Computed values

r2SCAN-D4//PBE0-D3(BJ) gives the gas-phase reaction AlH2F → AlHF + H (remark: not checked against measurements) a BDE at 298 K of 336.4 kJ/mol.
PBE0-D3(BJ) gives the gas-phase reaction InH2(NH2) → InH2 + NH2 (remark: not checked against measurements) a BDE at 298 K of 313.1 kJ/mol and a reaction entropy at 298 K and 1 bar of 147 J/(mol K).
PBE0-D3(BJ) gives the gas-phase reaction FeCpCl(CO)2 → FeCl(CO)2 + Cp (remark: not checked against measurements; a ground state's spin is unsure) a BDE at 298 K of 246.7 kJ/mol and a reaction entropy at 298 K and 1 bar of 239 J/(mol K).
ωB97M(2)//PBE0-D3(BJ) predicts that the gas-phase reaction HfI(NMe2)3 → HfI(NMe2)2 + NMe2 (remark: not checked against measurements) has a BDE at 298 K of 418.4 kJ/mol.
CCSD(T)//PBE0-D3(BJ) predicts that the gas-phase reaction Pt(tfac)2 → Pt(tfac) + tfac (tfac: trifluoroacetylacetonato) (remark: not checked against measurements) has a BDE at 298 K of 474.9 kJ/mol.
r2SCAN-D4//PBE0-D3(BJ) gives the gas-phase reaction Ag(hfac)(PH3) → Ag(hfac) + PH3 (hfac: hexafluoroacetylacetonato) (remark: not checked against measurements) a BDE at 298 K of 140.5 kJ/mol.
ωB97M(2)//PBE0-D3(BJ) gives the gas-phase reaction Ni(CO)3(py) → Ni(CO)2(py) + CO (py: pyridine) (remark: this method missed its lab check) a BDE at 298 K of 135.9 kJ/mol.
ωB97M-V//PBE0-D3(BJ) gives the gas-phase reaction RuCpH(CO)2 → RuCp(CO)2 + H (remark: not checked against measurements) a BDE at 298 K of 313.5 kJ/mol, a ΔG (298 K, 1 bar) of 278 kJ/mol, a ΔG (500 K, 1 bar) of 253 kJ/mol and a ΔG (700 K, 1 bar) of 228 kJ/mol.
ωB97M(2)//PBE0-D3(BJ) gives the gas-phase reaction Si(NHEt)(OMe)3 → Si(OMe)3 + NHEt (remark: not checked against measurements) a BDE at 298 K of 459.7 kJ/mol.
r2SCAN-D4//PBE0-D3(BJ) predicts that the gas-phase reaction V(NtBu)H3 → V(NtBu)H2 + H (remark: not checked against measurements) has a BDE at 298 K of 238.7 kJ/mol.
CCSD(T)//PBE0-D3(BJ) predicts that the gas-phase reaction Ge(CF3)Cl3 → Ge(CF3)Cl2 + Cl has a BDE at 298 K of 382.4 kJ/mol.
CCSD(T)//PBE0-D3(BJ) predicts that the gas-phase reaction Li(iPr-amd) → Li + iPr-amd (iPr-amd: N,N'-diisopropylacetamidinato) (remark: not checked against measurements) has a BDE at 298 K of 374.8 kJ/mol.
CCSD(T)//PBE0-D3(BJ) predicts that the gas-phase reaction Zn(acac)2(NH2Me) → Zn(acac)2 + MeNH2 (acac: acetylacetonato) (remark: not checked against measurements) has a BDE at 298 K of 52.7 kJ/mol.
PBE0-D3(BJ) gives the gas-phase reaction BMe3(NHMe2) → BMe3 + HNMe2 (remark: this method missed its lab check) a BDE at 298 K of 77.8 kJ/mol and a reaction entropy at 298 K and 1 bar of 196 J/(mol K).
CCSD(T)//PBE0-D3(BJ) predicts that the gas-phase reaction ZrPh(OMe)3 → Zr(OMe)3 + Ph (remark: not checked against measurements) has a BDE at 298 K of 342.1 kJ/mol.
PBE0-D3(BJ) predicts that the gas-phase reaction Si(OMe)3(OEt) → Si(OMe)3 + OEt (remark: not checked against measurements) has a BDE at 298 K of 488.0 kJ/mol and a reaction entropy at 298 K and 1 bar of 198 J/(mol K).